Cr-Rh-Sn compound CrRh₂Sn (No. 139), -1% uniaxial deformation along [110] by DFT-r2SCAN -> cell volume per atom 15 A^3/atom
CdMgSSe (R3m) by DFT-PBEsol -> cell volume per atom 25 A^3/atom
Ni-Ir compound NiIr₇ (No. 225) by r²SCAN+rVV10 -> cell volume per atom 14 A^3/atom
C6 Si5 W1 (No. 156) by r²SCAN+D3(BJ)-ATM -> cell volume per atom 11 A^3/atom
copper zinc tin antimonide (CuZnSn₂Sb₄) (No. 82), at 4.5 GPa by DFT-PBEsol -> cell volume per atom 28 A^3/atom
ordered Ba₀.₅Sr₀.₅O (No. 123) by DFT-PBEsol -> cell volume per atom 19 A^3/atom
TaNiSi (P-6m2) by DFT (LDA) -> cell volume per atom 13 A^3/atom
Sc-Ni-Au compound ScNi₄Au (No. 216), +3.6% uniaxial deformation along [111] by rVV10 -> cell volume per atom 14 A^3/atom